crystal  symmetry  system  theory  remark  longest distance from Lu to its first shell of neighbours [Å]
trigonal LuYO3  P3m1, no. 156  -1% biaxial strain in the (0001) plane  GGA-PBEsol  doubtful  2.213